Simulation summary

MACE-MPA-0 (machine-learned potential) gives TaNb4 in C2/m a lowest q = 0 optical phonon frequency ν_opt (minus sign if imaginary) of 84.01 cm-1.
optPBE-vdW predicts that Mg2Ga2O2Se3 in P-3m1 has a lowest q = 0 optical phonon frequency ν_opt (minus sign if imaginary) of 30.14 cm-1.
MACE-MPA-0 (machine-learned potential) predicts that Ru5Co2Ni in R-3m has a lowest q = 0 optical phonon frequency ν_opt (minus sign if imaginary) of 87.34 cm-1.
PET-OMAD-S+D3(BJ) (machine-learned potential) predicts that C32H30O8S2 in P-1 (at 1.5 GPa) has a lowest q = 0 optical phonon frequency ν_opt (minus sign if imaginary) of 45.68 cm-1.
r²SCAN+rVV10 predicts that carbon disulphide in P42/mnm (at 1 GPa) has a lowest q = 0 optical phonon frequency ν_opt (minus sign if imaginary) of 73.55 cm-1.
PET-OMAD-S (machine-learned potential) predicts that K4LiCuAsBi in Cm has a lowest q = 0 optical phonon frequency ν_opt (minus sign if imaginary) of 53.12 cm-1.
GGA-PBEsol predicts that LiCd2GaSe4 in I-4 has a lowest q = 0 optical phonon frequency ν_opt (minus sign if imaginary) of 48.46 cm-1.
rVV10 gives tetragonal CHN a lowest q = 0 optical phonon frequency ν_opt (minus sign if imaginary) of 220.6 cm-1.